Relaxed structures from a DFT study of interstitial Zn near the interface of amorphous SiO2 on amorphous InGaZnO4 (model 2)

They can include metastable forms and reference structures, such as a clean host or a free molecule. Learned potentials proposed many of the starting structures, and made any amorphous part.

A periodic cell (Ga40In40O300Si70Zn41, charge +1, net moment 1 μB), relaxed in HSE06:
491
Lattice="11 11 0 -11 11 0 0 0 26.7144" pbc="T T T"
In -2.665 5.648 0.086
In -0.011 9.043 0.134
O -7.465 9.068 0.115
O 3.509 9.073 0.112
O -4.069 12.406 0.117
O 6.945 12.389 0.119
In -2.653 16.692 0.059
In 0.001 20.03 0.081
Zn 9.009 12.131 0.205
Zn -2.025 12.153 0.219
O -3.806 3.887 0.546
O -3.781 14.896 0.53
Zn -0.294 3.494 0.632
Zn -0.314 14.508 0.643
O -4.242 6.887 0.74
O 6.714 6.868 0.73
O -4.209 9.446 0.942
O 6.825 9.438 0.909
O -1.28 10.54 0.956
O 9.753 10.545 0.985
Zn -5.135 11.122 0.963
Zn 5.882 11.098 0.968
Ga -8.46 10.538 1.107
Ga 2.536 10.538 1.097
Zn 2.675 7.583 1.239
Zn 2.691 18.58 1.229
O -1.236 7.851 1.347
O -1.22 18.847 1.345
O -1.522 2.384 1.739
Zn 2.327 2.58 1.747
O 3.975 6.276 1.707
O -1.528 13.38 1.745
O 3.998 17.274 1.708
O 1.458 9.188 1.815
O -6.779 11.024 1.812
O 4.22 11.018 1.799
Zn 2.317 13.582 1.763
O 1.469 20.178 1.805
O 0.968 4.076 2.039
O 0.966 15.07 2.039
O -1.949 5.317 2.072
O 1.613 11.863 2.122
O -1.947 16.321 2.057
O -9.372 11.864 2.154
In -2.511 9.232 2.291
In 8.517 9.23 2.273
Zn -0.271 17.534 2.339
Zn -0.449 0.751 2.435
Zn -0.292 6.533 2.357
Zn -0.462 11.758 2.435
In -3.104 3.412 2.614
In -5.247 6.662 2.603
In 5.742 6.659 2.594
In -3.111 14.429 2.601
O 1.501 6.846 2.926
O 1.515 17.84 2.934
O -7.484 14.364 2.969
O 3.521 14.365 2.966
In 2.864 5.282 3.209
In 2.877 16.285 3.21
O 7.475 7.641 3.45
O -4.407 13.018 3.385
O 6.591 13.012 3.389
O -3.523 7.639 3.462
Ga -6.441 10.273 3.492
Ga 4.547 10.273 3.486
O -2.067 10.828 3.525
O 8.92 10.819 3.537
O -4.24 5.071 3.65
Ga 1.632 8.593 3.649
O -4.242 16.076 3.643
Ga 1.64 19.595 3.637
O -7.466 8.769 3.732
O 3.524 8.768 3.725
Ga -2.506 5.97 3.825
O -4.641 10.198 3.778
O 6.345 10.197 3.768
Ga -2.501 16.983 3.804
In 0.092 3.633 3.858
In 0.091 14.643 3.864
Zn -6.205 13.414 4.026
Zn 4.797 13.413 4.029
O 0.148 1.651 4.22
O 0.155 12.655 4.213
Zn -9.095 11.831 4.277
Zn 1.901 11.832 4.285
O -1.851 4.052 4.383
O 4.447 6.279 4.418
O -0.919 6.691 4.406
Ga -3.652 11.677 4.436
Ga 7.348 11.664 4.434
O -1.853 15.054 4.376
O 4.452 17.28 4.424
O -0.912 17.688 4.399
O -7.143 11.635 4.516
O 3.846 11.636 4.51
O 0.914 10.018 4.617
O 0.917 21.015 4.612
O 1.551 4.672 5.086
Zn -4.117 8.686 5.134
Zn 6.88 8.685 5.117
Zn -0.919 11.11 5.147
Zn 10.079 11.111 5.145
O 1.554 15.67 5.088
Ga -5.264 16.156 5.331
Ga 5.734 16.155 5.338
Ga -7.285 7.731 5.467
Ga 3.714 7.729 5.463
O 1.782 7.792 5.54
O 1.786 18.794 5.542
O -2.38 12.348 5.644
O 8.613 12.347 5.647
O -6.439 14.678 5.588
O 4.558 14.677 5.588
O -5.969 9.021 5.979
O 5.025 9.022 5.971
Ga 2.771 3.646 6.144
In 0.244 6.365 6.123
O -4.362 6.729 6.139
O 6.634 6.729 6.136
O -2.68 9.572 6.1
O 8.304 9.57 6.103
Ga 2.77 14.646 6.149
In 0.246 17.37 6.118
O -4.829 11.97 6.253
O 6.163 11.97 6.253
O -8.666 12.843 6.263
O 2.335 12.84 6.269
In -1.992 3.246 6.399
O -3.958 4.228 6.411
In -1.992 14.251 6.394
O -3.957 15.229 6.407
Ga 1.091 9.504 6.47
In -6.685 11.072 6.53
In 4.309 11.073 6.528
Ga 1.094 20.503 6.463
O -0.002 10.998 6.917
O -0.001 21.995 6.912
O 3.949 6.699 7.037
O 3.952 17.695 7.039
O -1.456 5.319 7.084
O -1.456 16.321 7.082
Ga -3.266 5.797 7.326
O -8.304 9.896 7.267
O 2.695 9.895 7.269
Zn -3.139 11.394 7.293
Zn 7.855 11.389 7.291
Zn -4.842 13.697 7.284
Zn 6.157 13.694 7.286
Ga -3.268 16.799 7.323
Ga 0.88 1.516 7.406
O -0.141 3.035 7.38
O -0.13 8.343 7.442
Ga 0.879 12.518 7.412
O -0.141 14.038 7.374
O -0.133 19.343 7.438
Zn -5.451 7.745 7.506
Zn 5.55 7.751 7.499
Ga -1.954 8.843 7.583
Ga -1.956 19.842 7.579
O 2.81 4.14 7.899
O 2.81 15.14 7.904
O -2.952 13.283 8.134
O 8.044 13.28 8.136
O 1.045 6.109 8.171
O 1.045 17.11 8.168
O -2.789 7.398 8.342
O -2.791 18.398 8.341
Ga 2.95 5.976 8.373
Ga 2.95 16.976 8.374
Zn -0.072 4.54 8.612
O -6.596 11.629 8.595
O 4.402 11.629 8.597
Zn -0.079 15.544 8.604
O -2.632 10.123 8.786
O 8.368 10.122 8.785
Zn -7.68 13.531 8.885
Zn 3.32 13.531 8.89
O -5.601 14.081 9.012
O 5.399 14.081 9.015
O -3.826 5.269 9.068
O -5.584 8.755 9.061
O 5.418 8.755 9.058
O -9.362 12.484 9.082
O 1.636 12.487 9.088
O -3.827 16.268 9.065
Ga 0.643 7.832 9.233
In -7.462 9.714 9.177
In 3.541 9.714 9.178
Ga 0.642 18.831 9.229
O 2.551 7.751 9.546
O 2.55 18.749 9.546
Ga -2.402 2.706 9.815
O 4.153 5.773 9.815
Ga -2.312 6.199 9.824
Ga -2.403 13.707 9.816
O 4.156 16.775 9.815
Ga -2.313 17.199 9.822
Ga -5.36 15.668 9.921
Ga 5.64 15.668 9.923
O 0.484 9.583 10.048
Zn -1.185 10.582 10.034
Zn 9.818 10.581 10.029
O 0.486 20.582 10.044
O -1.518 4.4 10.13
O -1.517 15.401 10.128
O -1.048 1.516 10.184
O -0.699 7.093 10.234
O -1.049 12.517 10.187
O -0.701 18.093 10.232
In -3.981 8.98 10.305
In 7.023 8.981 10.299
In -5.722 12.363 10.408
In 5.279 12.362 10.411
Ga 0.681 1.997 10.538
Ga 0.679 12.998 10.544
O 1.039 3.793 10.902
O -7.3 13.649 10.858
O 3.701 13.648 10.864
O 1.04 14.792 10.911
Ga 3.674 7.079 11.146
O -7.536 10.566 11.058
O 3.466 10.565 11.06
O -3.65 13.167 11.103
O 7.353 13.168 11.103
Ga 3.676 18.079 11.145
O -3.147 7.152 11.181
O -3.149 18.152 11.179
O -4.916 10.656 11.294
O 6.088 10.654 11.292
O -2.297 9.75 11.529
O 8.707 9.749 11.526
Ga 2.738 3.899 11.693
In -9.451 10.108 11.746
In 1.551 10.11 11.747
Ga 2.739 14.898 11.699
O -5.079 15.764 11.746
O 5.923 15.764 11.749
Zn -0.428 4.679 11.92
O -5.728 7.874 11.883
O 5.269 7.872 11.883
Zn -0.428 15.681 11.919
O 0.911 1.098 12.113
O 0.913 12.099 12.119
In -1.366 7.961 12.249
In -1.368 18.96 12.249
O 2.984 5.673 12.253
O 2.678 8.258 12.278
O 2.987 16.674 12.252
O 2.68 19.259 12.278
In -3.386 11.415 12.437
In 7.619 11.414 12.433
Zn -4.089 14.401 12.678
Zn 6.916 14.402 12.678
O -0.25 6.32 12.835
In -4.332 6.436 12.774
In -6.632 9.646 12.751
In 4.369 9.644 12.751
O -0.249 17.321 12.834
In -4.334 17.435 12.772
Zn 1.438 7.048 13.18
Zn 1.436 18.055 13.186
O 0.286 9.065 13.302
O 0.289 20.062 13.303
O 2.615 3.416 13.464
O -4.808 12.834 13.492
O 6.197 12.832 13.486
O 2.614 14.422 13.474
O -0.664 3.455 13.621
O -2.928 4.727 13.568
O -0.667 14.454 13.62
O -2.931 15.725 13.565
O -2.856 7.587 13.837
O -8.574 10.48 13.797
O 2.428 10.475 13.799
O -2.858 18.585 13.834
In 0.957 2.113 13.892
O -2.058 11.67 13.88
O 8.941 11.67 13.88
In 0.956 13.119 13.895
O -5.426 10.478 14.17
O 5.576 10.476 14.17
In 3.463 5.092 14.275
In 3.465 16.104 14.273
O -5.723 6.231 14.423
O 5.272 6.226 14.421
Si 1.122 9.853 14.483
Si 1.122 20.855 14.484
Si -1.828 4.081 14.592
Si -1.831 15.08 14.591
Si 5.615 11.983 14.745
Si -5.39 11.983 14.751
O -10.848 11.064 15.001
O 0.155 11.063 15.003
O 2.165 6.508 15.079
O 2.167 17.515 15.082
Si -1.482 10.952 15.165
Si 9.515 10.951 15.166
O -6.833 12.545 15.234
O 4.168 12.549 15.217
Si -2.842 8.091 15.371
O -2.001 9.453 15.381
O 8.997 9.45 15.376
Si -2.844 19.089 15.37
O -2.683 3.006 15.457
O -2.686 14.003 15.454
O -6.977 8.241 15.627
O 4.02 8.236 15.628
O 1.644 2.453 15.737
Si -5.704 7.246 15.719
Si 5.294 7.241 15.716
O 1.649 13.447 15.743
O -1.136 4.995 15.765
O -4.405 8.16 15.815
O 6.591 8.157 15.808
O 1.427 8.914 15.756
O -1.14 15.991 15.763
O 1.431 19.919 15.757
Si 2.514 7.77 16.048
O -4.403 12.121 16.043
O 6.594 12.129 16.041
Si -7.83 13.416 16.133
Si 3.18 13.423 16.119
Si 2.517 18.776 16.054
O 3.872 3.993 16.161
O 3.882 14.998 16.153
O -2.178 7.187 16.514
O -1.82 11.753 16.518
O 9.174 11.752 16.517
Si -3.021 12.827 16.498
Si 7.978 12.829 16.5
O -2.184 18.181 16.51
O -5.908 6.228 16.963
O 5.09 6.226 16.961
Si -1.601 5.809 17.086
Si -1.6 16.806 17.086
Si 4.66 4.745 17.424
Si 4.659 15.748 17.424
O 2.535 7.504 17.628
O 2.545 18.513 17.631
O -7.817 12.958 17.669
O 3.211 12.968 17.658
O -5.065 14.895 17.831
O 5.932 14.902 17.847
O -2.723 5.022 17.939
O -2.722 16.017 17.942
O -3.05 13.381 18.015
O 7.946 13.386 18.015
O -0.434 17.174 18.146
O -0.443 6.185 18.157
O 0.759 0.794 18.398
O 0.811 11.77 18.398
Si -3.599 3.806 18.52
Si -3.601 14.802 18.516
O 3.666 4.828 18.666
O 3.652 15.824 18.657
Si -8.967 12.772 18.778
Si 2.07 12.78 18.768
Si 2.583 7.912 19.185
Si 2.584 18.91 19.195
O -1.122 20.779 19.234
O 1.42 3.186 19.262
O -1.072 9.779 19.256
O 1.419 14.169 19.263
O 2.997 9.453 19.434
O -7.998 9.444 19.457
Si -0.089 11.061 19.544
Si 10.862 11.056 19.541
Si -0.127 6.544 19.705
Si -0.136 17.543 19.699
O 1.135 7.543 19.783
O 1.143 18.514 19.781
O 2.948 12.084 19.944
O 3.649 7.047 20.009
O -8.098 12.071 19.955
O 3.659 18.038 20.008
O -3.65 3.848 20.129
O -3.668 14.828 20.124
Si 3.8 16.449 20.15
Si 3.813 5.457 20.155
O -1.069 1.133 20.335
O -1.045 12.135 20.31
O -1.284 7.436 20.448
O -1.297 18.428 20.418
O 0.146 5.152 20.498
Si -8.441 10.599 20.509
Si 2.614 10.614 20.495
O 0.127 16.136 20.482
Si -1.683 8.993 20.568
O -10.035 10.505 20.603
O 1.007 10.545 20.646
Si 1.265 14.992 20.648
Si -1.691 19.991 20.576
Si 1.278 3.992 20.655
O 5.25 16.233 20.75
O 5.266 5.264 20.755
O 7.721 9.045 20.943
O -3.264 9.085 20.925
O 2.665 4.749 21.033
O 2.653 15.739 21.027
Si -4.512 15.433 21.367
Si 6.483 15.426 21.366
Si -1.61 11.633 21.739
O 1 2.877 21.786
O -1.137 9.995 21.834
O 9.836 9.976 21.811
O -3.219 11.554 21.817
Si 9.412 11.585 21.776
O 0.983 13.868 21.782
O 3.243 10.482 21.949
O 7.794 11.526 21.898
O -7.821 10.481 21.968
O -3.664 5.45 22.249
O -5.352 9.909 22.238
Si -3.772 10.045 22.158
Si 7.286 9.994 22.213
O -5.153 14.241 22.245
O 5.869 14.224 22.246
O -3.621 16.432 22.231
O 5.693 9.858 22.31
O -0.946 1.516 22.922
O -0.982 12.536 22.906
Si -6.603 10.607 22.989
Si 4.45 10.592 23.002
Si 0.466 2.273 23.176
Si 0.446 13.278 23.171
O -2.251 7.428 23.34
Zn 0.615 9.341 23.273
O -1.388 5.036 23.412
O -6.137 12.097 23.376
O 4.901 12.082 23.393
O -1.36 15.957 23.407
O -2.167 18.366 23.368
Si -2.767 5.882 23.51
Si -2.723 16.845 23.504
Si -5.717 13.63 23.608
Si 5.311 13.618 23.612
O 7.88 9.698 23.699
O -3.167 9.781 23.653
O -9.613 12.239 24.03
O 1.3 12.159 24.012
O 0.451 3.498 24.212
O 3.945 14.335 24.165
O -7.068 14.364 24.176
O 0.489 14.465 24.239
O 0.919 6.029 24.298
O -7.06 9.868 24.331
O 3.899 9.882 24.333
O 0.953 16.987 24.295
Si -2.22 8.676 24.353
Si -2.109 19.625 24.385
Si -0.237 4.903 24.511
Si -0.212 15.884 24.513
O -4.566 13.808 24.742
O 3.216 7.35 24.792
O -0.709 9.156 24.751
O 6.453 13.826 24.752
O 3.242 18.326 24.804
O -3.468 5.681 24.916
O -3.453 16.593 24.89
O -0.678 20.124 24.858
Si 2.056 6.386 25.397
Si -6.979 8.64 25.363
Si 4.014 8.652 25.364
Si 2.075 17.363 25.398
O -5.396 8.299 25.47
O 5.589 8.315 25.469
Si 1.203 1.283 25.656
Si 3.448 3.532 25.707
Si 1.169 12.272 25.657
Si 3.45 14.497 25.693
O -2.824 8.276 25.796
O -2.832 19.137 25.782
O 2.752 4.977 25.907
O 2.772 15.942 25.906
O -0.792 4.902 26.05
O -0.779 15.895 26.047
O -0.22 1.838 26.179
O 2.359 2.394 26.249
O 1.493 10.796 26.241
O -0.245 12.831 26.183
O 2.354 13.347 26.209
O -9.452 10.832 26.261
Si 6.334 13.849 26.372
Si -4.664 13.875 26.362
Si 6.758 8.217 26.55
O 1.304 7.193 26.577
Si -4.247 8.239 26.569
O 1.332 18.139 26.598
O 4.731 14.121 26.651
O -6.26 14.178 26.655

A periodic cell (Ga40In40O300Si70Zn41), relaxed in HSE06:
491
Lattice="11 11 0 -11 11 0 0 0 26.7144" pbc="T T T"
In -2.665 16.677 0.045
In -2.648 5.689 0.079
In -0.001 9.028 0.076
O -7.473 9.064 0.121
O 3.532 9.078 0.124
O -4.029 12.377 0.118
O 6.947 12.408 0.135
In -0.001 20.037 0.078
Zn -1.981 12.131 0.203
Zn 9.002 12.134 0.218
O -3.773 14.878 0.52
Zn -0.294 3.487 0.641
O -3.787 3.904 0.559
Zn -0.303 14.504 0.621
O -4.274 6.87 0.739
O 6.727 6.875 0.733
O -4.198 9.431 0.924
O 6.841 9.445 0.924
Zn -5.123 11.101 0.95
Zn 5.881 11.098 0.95
O -1.246 10.539 0.985
O 9.751 10.547 0.994
Ga -8.456 10.528 1.106
Ga 2.542 10.542 1.103
Zn 2.698 7.599 1.249
Zn 2.684 18.572 1.227
O -1.228 7.839 1.331
O -1.208 18.856 1.357
O 3.99 6.281 1.719
O -1.507 13.382 1.746
Zn 2.328 13.587 1.728
O 3.988 17.269 1.715
O -1.515 2.383 1.759
Zn 2.331 2.571 1.75
O 1.464 9.186 1.812
O -6.771 11.022 1.804
O 4.231 11.026 1.804
O 1.471 20.173 1.814
O 0.978 4.07 2.045
O 0.97 15.079 2.027
O -1.94 5.325 2.078
O -1.952 16.323 2.051
O -9.367 11.854 2.158
O 1.633 11.869 2.151
Zn -0.271 6.534 2.334
In -2.488 9.228 2.266
In 8.528 9.232 2.284
Zn -0.267 17.524 2.327
Zn -0.443 0.75 2.436
Zn -0.444 11.749 2.433
In -3.1 3.426 2.612
In -5.25 6.661 2.6
In 5.754 6.665 2.598
In -3.098 14.424 2.591
O 1.507 6.842 2.948
O 1.511 17.834 2.943
O -7.48 14.361 2.971
O 3.506 14.355 2.977
In 2.869 5.28 3.204
In 2.874 16.28 3.212
O -4.398 13.022 3.386
O 6.599 13.024 3.401
O -3.521 7.646 3.457
O 7.48 7.643 3.458
Ga -6.444 10.276 3.486
Ga 4.555 10.277 3.486
O -2.072 10.815 3.533
O 8.927 10.822 3.546
Ga 1.635 8.598 3.643
O -4.236 16.075 3.643
Ga 1.638 19.592 3.638
O -4.235 5.079 3.654
O -7.467 8.772 3.738
O 3.53 8.773 3.732
Ga -2.496 5.986 3.817
O -4.648 10.2 3.78
O 6.35 10.199 3.783
In 0.093 14.631 3.842
Ga -2.496 16.981 3.801
In 0.092 3.633 3.857
Zn -6.196 13.413 4.025
Zn 4.799 13.413 4.026
O 0.158 1.652 4.229
O 0.154 12.652 4.224
Zn -9.091 11.824 4.271
Zn 1.909 11.834 4.268
O -1.845 4.057 4.39
O 4.45 6.277 4.426
O -0.915 6.704 4.413
Ga -3.641 11.671 4.421
Ga 7.356 11.67 4.433
O -1.846 15.054 4.373
O 4.452 17.279 4.426
O -0.913 17.69 4.402
O -7.144 11.638 4.513
O 3.854 11.637 4.515
O 0.918 10.018 4.618
O 0.918 21.013 4.617
O 1.552 4.667 5.093
Zn -4.116 8.691 5.122
Zn 6.881 8.687 5.123
Zn -0.917 11.109 5.144
Zn 10.086 11.117 5.149
O 1.548 15.664 5.089
Ga -5.259 16.155 5.328
Ga 5.74 16.157 5.336
Ga -7.283 7.733 5.466
Ga 3.716 7.729 5.465
O 1.787 18.792 5.547
O 1.787 7.797 5.55
O -2.383 12.345 5.643
O -6.434 14.675 5.591
O 4.562 14.678 5.589
O 8.616 12.348 5.653
O -5.969 9.023 5.982
O 5.026 9.021 5.981
Ga 2.775 3.644 6.145
In 0.25 6.364 6.117
O -4.361 6.731 6.142
O 6.635 6.729 6.139
O -2.69 9.573 6.109
O 8.304 9.572 6.11
Ga 2.772 14.643 6.144
In 0.25 17.36 6.11
O -4.836 11.974 6.258
O 6.164 11.971 6.263
O -8.653 12.839 6.279
O 2.342 12.839 6.274
In -1.989 3.248 6.399
O -3.956 4.23 6.414
In -1.989 14.247 6.387
O -3.952 15.229 6.404
Ga 1.095 9.502 6.468
In -6.689 11.076 6.528
In 4.309 11.073 6.529
Ga 1.095 20.5 6.464
O -0.003 10.994 6.917
O 0.001 21.994 6.918
O 3.949 6.701 7.045
O 3.952 17.7 7.041
O -1.453 5.319 7.093
O -1.453 16.318 7.085
Ga -3.264 5.799 7.327
O -8.305 9.898 7.27
O 2.693 9.901 7.276
Zn -3.148 11.391 7.287
Zn 7.854 11.39 7.292
Zn -4.844 13.7 7.279
Zn 6.157 13.697 7.284
Ga -3.264 16.798 7.32
Ga 0.884 1.514 7.41
O -0.14 3.032 7.385
O -0.131 8.345 7.447
Ga 0.88 12.514 7.406
O -0.143 14.032 7.379
O -0.131 19.344 7.443
Zn 5.551 7.748 7.502
Zn -5.448 7.751 7.503
Ga -1.953 8.844 7.584
Ga -1.952 19.842 7.581
O 2.811 4.139 7.901
O 2.811 15.138 7.899
O -2.955 13.282 8.132
O 8.046 13.282 8.138
O 1.046 6.111 8.174
O 1.046 17.109 8.168
O -2.787 7.4 8.346
O -2.788 18.397 8.34
Ga 2.949 5.973 8.374
Ga 2.95 16.973 8.37
Zn -0.075 4.543 8.607
O -6.596 11.628 8.6
O 4.403 11.628 8.601
Zn -0.08 15.543 8.601
O -2.635 10.124 8.789
O 8.369 10.122 8.789
Zn -7.68 13.528 8.884
Zn 3.319 13.526 8.882
O -5.601 14.082 9.01
O 5.399 14.082 9.014
O -3.826 5.271 9.07
O -5.585 8.751 9.066
O 5.418 8.75 9.063
O -9.363 12.482 9.089
O 1.635 12.482 9.084
O -3.831 16.271 9.062
Ga 0.641 7.832 9.233
In -7.461 9.714 9.177
In 3.543 9.713 9.18
Ga 0.641 18.83 9.228
O 2.549 18.752 9.548
O 2.549 7.754 9.555
Ga -2.401 2.709 9.816
O 4.147 5.771 9.821
Ga -2.312 6.2 9.825
Ga -2.407 13.707 9.812
O 4.151 16.773 9.815
Ga -2.316 17.199 9.819
Ga -5.363 15.669 9.917
Ga 5.638 15.67 9.919
O 0.479 9.583 10.05
Zn -1.187 10.585 10.034
Zn 9.819 10.584 10.03
O 0.482 20.58 10.049
O -1.518 4.402 10.132
O -1.523 15.401 10.128
O -1.05 1.519 10.191
O -0.698 7.092 10.238
O -1.053 12.519 10.186
O -0.701 18.091 10.231
In -3.977 8.983 10.3
In 7.026 8.986 10.296
In -5.721 12.365 10.408
In 5.279 12.365 10.41
Ga 0.68 2 10.542
Ga 0.677 13 10.535
O 1.04 3.795 10.907
O 3.697 13.647 10.858
O -7.299 13.65 10.86
O 1.037 14.795 10.902
O -7.537 10.566 11.059
O 3.466 10.56 11.064
O -3.652 13.166 11.103
O 7.351 13.171 11.102
Ga 3.672 18.082 11.141
Ga 3.668 7.079 11.15
O -3.149 7.154 11.181
O -3.151 18.155 11.175
O -4.918 10.654 11.295
O 6.089 10.656 11.29
O -2.298 9.752 11.531
O 8.708 9.751 11.528
Ga 2.74 3.9 11.695
In -9.451 10.11 11.747
In 1.548 10.109 11.745
Ga 2.738 14.902 11.688
O -5.078 15.763 11.741
O 5.915 15.766 11.746
Zn -0.428 4.683 11.919
O -5.733 7.872 11.884
O 5.263 7.87 11.89
Zn -0.432 15.682 11.914
O 0.912 1.099 12.116
O 0.907 12.099 12.109
In -1.368 7.962 12.25
O 2.981 16.677 12.246
In -1.368 18.96 12.244
O 2.982 5.674 12.259
O 2.671 8.258 12.287
O 2.677 19.261 12.278
In -3.391 11.414 12.439
In 7.618 11.417 12.431
Zn -4.092 14.401 12.678
Zn 6.908 14.403 12.673
O -0.252 6.321 12.84
In -4.336 6.438 12.771
In -6.634 9.645 12.75
In 4.361 9.639 12.76
O -0.252 17.321 12.831
In -4.335 17.434 12.766
Zn 1.434 7.05 13.195
Zn 1.433 18.056 13.184
O 0.281 9.069 13.302
O 0.288 20.062 13.304
O 2.614 3.417 13.467
O -4.82 12.837 13.49
O 6.193 12.833 13.483
O 2.613 14.424 13.46
O -0.67 3.453 13.614
O -2.934 4.726 13.558
O -0.672 14.456 13.613
O -2.933 15.727 13.56
O -2.861 7.59 13.833
O -8.574 10.479 13.799
O 2.418 10.487 13.795
O -2.855 18.582 13.829
In 0.954 2.116 13.893
O -2.063 11.671 13.88
O 8.947 11.673 13.87
In 0.952 13.12 13.882
O -5.434 10.482 14.173
O 5.567 10.481 14.171
In 3.459 5.092 14.281
In 3.46 16.104 14.267
O -5.727 6.229 14.42
O 5.28 6.211 14.416
Si 1.116 9.859 14.482
Si 1.122 20.854 14.485
Si -1.837 4.076 14.583
Si -1.835 15.08 14.587
Si 5.605 11.989 14.743
Si -5.4 11.988 14.752
O -10.848 11.063 15.001
O 0.147 11.065 15.005
O 2.168 6.511 15.091
O 2.161 17.515 15.075
Si -1.49 10.955 15.169
Si 9.515 10.953 15.159
O -6.843 12.549 15.24
O 4.161 12.562 15.211
O -2.694 2.998 15.443
Si -2.848 8.091 15.369
O -2.009 9.455 15.379
O 8.993 9.453 15.363
O -2.694 14.003 15.444
Si -2.838 19.086 15.363
O -6.981 8.235 15.626
O 4.031 8.239 15.581
O 1.637 2.454 15.739
Si -5.707 7.241 15.719
Si 5.297 7.237 15.703
O 1.434 8.918 15.748
O 1.636 13.463 15.724
O -1.149 4.988 15.756
O 6.597 8.148 15.803
O -4.412 8.161 15.808
O -1.143 15.988 15.762
O 1.429 19.918 15.758
Si 2.531 7.785 16.044
O -4.412 12.129 16.041
O 6.587 12.127 16.038
Si -7.839 13.419 16.142
Si 3.165 13.433 16.111
O 3.865 15.009 16.149
Si 2.513 18.771 16.053
O 3.863 3.995 16.166
O -2.185 7.181 16.504
O -1.833 11.758 16.517
O 9.169 11.751 16.509
Si -3.03 12.834 16.497
Si 7.972 12.827 16.494
O -2.166 18.188 16.503
O -5.906 6.225 16.962
O 5.08 6.231 16.951
Si -1.615 5.799 17.078
Si -1.602 16.806 17.085
Si 4.643 4.756 17.43
Si 4.656 15.744 17.422
O 2.599 7.555 17.622
O 3.186 12.979 17.645
O 2.54 18.498 17.627
O -7.827 12.963 17.678
O -5.084 14.907 17.845
O 5.926 14.88 17.816
O -2.748 5.019 17.924
O -2.741 16.03 17.927
O -3.064 13.396 18.008
O 7.947 13.382 18.008
O -0.452 6.151 18.141
O -0.441 17.165 18.151
O 0.764 0.784 18.41
O 0.769 11.813 18.384
Si -3.614 3.798 18.511
Si -3.614 14.815 18.518
O 3.639 4.849 18.662
O 3.674 15.82 18.672
Si -8.968 12.769 18.795
Si 2.042 12.796 18.759
Si 2.582 7.943 19.19
O -1.088 9.803 19.23
O 1.416 14.201 19.249
Si 2.584 18.902 19.191
O -1.115 20.77 19.243
O 1.41 3.176 19.284
O -8.007 9.44 19.439
O 2.993 9.475 19.471
Si -0.123 11.094 19.542
Si 10.87 11.045 19.555
Si -0.145 6.555 19.684
O 1.113 7.552 19.695
Si -0.138 17.536 19.705
O 1.145 18.505 19.778
O 2.933 12.108 19.919
O 3.628 7.057 20.022
O -8.092 12.064 19.964
O 3.668 18.04 20.001
O -3.679 3.835 20.116
O -3.667 14.849 20.124
Si 3.792 5.47 20.158
Si 3.81 16.451 20.164
O -1.064 1.124 20.341
O -1.081 12.167 20.311
O -1.311 7.449 20.391
O -1.298 18.423 20.421
O 0.143 5.168 20.489
Si -8.429 10.586 20.512
Si 2.589 10.653 20.514
O 0.121 16.136 20.496
Si -1.692 9.017 20.558
O -10.025 10.499 20.619
O 0.987 10.601 20.628
Si -1.694 19.984 20.584
Si 1.263 4.003 20.668
O 5.254 5.267 20.734
Si 1.265 14.995 20.65
O 5.249 16.235 20.792
O 7.718 9.039 20.948
O -3.281 9.081 20.923
O 2.66 4.743 21.039
O 2.647 15.756 21.029
Si 6.487 15.409 21.381
Si -4.52 15.454 21.363
O 0.978 2.895 21.809
O -1.174 10.015 21.789
O 9.836 9.969 21.815
Si -1.605 11.624 21.753
Si 9.405 11.575 21.778
O 1.002 13.869 21.777
O 3.261 10.601 21.95
O 7.788 11.519 21.886
O -3.222 11.562 21.869
O -7.786 10.443 21.956
O -3.621 5.405 22.25
Si -3.73 10.03 22.193
Si 7.271 9.992 22.214
O -3.639 16.471 22.218
O -5.319 9.885 22.291
O 5.681 9.856 22.307
O 5.874 14.196 22.252
O -5.151 14.27 22.254
Zn 1.193 8.376 22.809
O -0.957 1.501 22.928
O -0.958 12.537 22.908
Si -6.578 10.599 22.991
Si 4.444 10.594 23.019
Si 0.454 2.256 23.187
Si 0.466 13.272 23.169
O -2.238 7.409 23.349
O -6.138 12.106 23.341
O -1.341 5.036 23.424
O -1.385 15.972 23.4
O -2.172 18.384 23.367
Si -2.734 5.869 23.515
O 4.947 12.055 23.477
Si -2.741 16.866 23.497
Si -5.705 13.626 23.605
Si 5.33 13.605 23.632
O 7.875 9.709 23.701
O -3.127 9.753 23.682
O -9.626 12.207 24.03
O 1.37 12.217 24.02
O -7.051 14.349 24.198
O 3.961 14.331 24.17
O 0.476 14.484 24.217
O 0.429 3.445 24.258
O 3.886 9.829 24.314
O 0.929 17.005 24.29
O 1 5.931 24.356
Si -2.149 8.658 24.377
O -7.065 9.905 24.352
Si -2.107 19.641 24.384
Si -0.215 4.876 24.54
Si -0.229 15.891 24.498
O -4.549 13.784 24.74
O -0.698 9.126 24.845
O 6.473 13.841 24.765
O 3.207 18.36 24.783
O -3.447 5.619 24.909
O 3.299 7.264 24.888
O -3.477 16.613 24.88
O -0.676 20.144 24.851
Si 4.03 8.633 25.378
Si -6.994 8.655 25.359
Si 2.06 17.379 25.383
Si 2.107 6.324 25.466
O -5.421 8.289 25.469
O 5.62 8.354 25.475
Si 1.2 12.28 25.647
Si 1.198 1.256 25.658
Si 3.473 3.477 25.734
Si 3.462 14.519 25.693
O -2.849 8.184 25.782
O -2.811 19.148 25.791
O 2.782 15.968 25.88
O 2.794 4.913 25.993
O -0.792 15.897 26.037
O -0.788 4.891 26.073
O -0.213 1.815 26.207
O -0.22 12.835 26.178
O 2.364 13.384 26.236
O -9.468 10.801 26.265
O 1.538 10.828 26.26
O -8.625 13.338 26.255
Si -4.638 13.835 26.36
Si 6.349 13.875 26.383
O 1.335 7.13 26.628
Si -4.258 8.216 26.553
Si 6.779 8.228 26.558
O 1.322 18.14 26.598
O -6.236 14.095 26.672
O 4.745 14.159 26.657
